At the r²SCAN+rVV10 level, a free-standing (001) film of 6 cation layers cut from tetragonal (P42/nmc) Hf0.5Zr0.5O2 (indexed on a 3.6 × 3.6 × 5.2 Å cell, Hf and Zr in alternate planes, with 2 H2O taken up on each face per 26 Å² cell) (remark: not checked against measurements; it may have no barrier to the lower form; only metastable) shows an E_rel with respect to the lowest minimum located for this film of 55 meV per cation.